Simulation summary

Crystal	Symmetry	Case	Method	Remark	¹¹⁵In nuclear quadrupole coupling constant [MHz]	Voronoi atomic spin population ρ [electrons]
bixbyite In2O3	Ia-3	Na on In's site, charge -1, spin 1/2, on the In site with 6 O at a mean 2.18 Å, about C1 symmetry, nucleus: In with 6 O at 2.12 to 2.22 Å, 2.16 Å from the atom with the most spin	DD-PBE0 on HSE06 geometries	this charge is never the stable one	-95.8	-0.008
InGaZnO4	P2/m	vacancy of Zn, Ga and Zn ordered in rows, charge -1, spin 1/2, about Cs symmetry, nucleus: In with 6 O at 2.13 to 2.23 Å, 2.21 Å from the atom with the most spin, mean of 2 alike	PBEsol on HSE06 geometries	this charge is never the stable one	190	-0.003